First-principles data

crystal & symmetry & case & functional & remark & result \\
\hline
LuAuAl & P31m & In substituting for Al, 1 in 9 & DFT (r2SCAN) & - & lattice constant a 7.181 Å; lattice constant c 4.042 Å; mean distance from the doped site to its 12 nearest neighbours 3.079 Å; change in volume per atom 1.170 % \\
Ca₃Zn₂Si₄ & C2/m, No. 12 & - & DFT (r2SCAN) & - & lattice constant a 11.18 Å; lattice constant b 4.121 Å; lattice constant c 8.244 Å; density 3.207 g/cm³; mean distance to the nearest neighbour 2.622 Å; β of the conventional cell 97.67 ° \\
omega-Ti & - & tin substitutional (14-fold site), 1-in-36 replacement & DFT (r2SCAN) & - & lattice constant a 4.580 Å; lattice constant c 2.819 Å; mean distance from the doped site to its 14 nearest neighbours 2.997 Å; change in volume per atom 0.311 % \\
InGaB2As4 & P1 & - & hybrid DFT (HSE06) & - & lattice constant a 3.707 Å; lattice constant b 6.439 Å; lattice constant c 6.682 Å; density 5.566 g/cm³; mean distance to the nearest neighbour 2.200 Å; shortest distance between two atoms 2.078 Å \\
In2Al3As2Sb3 & Cm & Si substituting for As (next to 1 Al and 3 In), 1 in 6 & DFT (r2SCAN) & - & lattice constant a 7.537 Å; lattice constant b 4.355 Å; lattice constant c 17.84 Å; mean distance from the doped site to its 4 nearest neighbours 2.542 Å; change in volume per atom -0.135 % \\
Mg₂CuInS₄ & I4̄2m, No. 121 & manganese incorporated on the copper sublattice, 1-in-4 replacement & DFT (r2SCAN) & - & lattice constant a 5.651 Å; lattice constant c 11.21 Å; mean distance from the doped site to its 4 nearest neighbours 2.401 Å; change in volume per atom 1.935 % \\
hexagonal perovskite BaNiO₃ & - & silicon incorporated on the nickel sublattice, 1-in-6 replacement & hybrid DFT (HSE06) & - & lattice constant a 5.650 Å; lattice constant c 4.753 Å; mean distance from the doped site to its 6 nearest neighbours 1.787 Å; change in volume per atom -0.300 % \\
Sr2Au4Ge3As & P-4m2 & - & DFT (r2SCAN) & - & lattice constant a 4.517 Å; lattice constant c 10.65 Å \\
Ta₂Se & P4/nmm, No. 129 & iron incorporated on the tantalum sublattice (14-fold site), 1-in-16 replacement & r2SCAN+D3(BJ) & - & lattice constant a 3.349 Å; lattice constant c 9.928 Å; mean distance from the doped site to its 14 nearest neighbours 2.989 Å; change in volume per atom -0.706 % \\
Ga4Al3P7 & I-4m2 & O substituting for P (site 3 of 4), 14.3% O & DFT (r2SCAN) & - & lattice constant a 3.809 Å; lattice constant c 36.74 Å; mean distance from the doped site to its 4 nearest neighbours 2.089 Å; change in volume per atom -6.662 % \\
TiFe₂Ir & F4̄3m, No. 216 & gold incorporated on the iridium sublattice, 1-in-8 replacement & DFT (r2SCAN) & doubtful & lattice constant a 6.003 Å; mean distance from the doped site to its 8 nearest neighbours 2.655 Å; change in volume per atom 0.915 % \\
ordered Mg₀.₅Zn₀.₅O & Pmc2₁, No. 26 & - & DFT (r2SCAN) & - & lattice constant a 3.263 Å; lattice constant b 5.615 Å; lattice constant c 5.161 Å; density 4.274 g/cm³; mean distance to the nearest neighbour 1.964 Å; shortest distance between two atoms 1.957 Å \\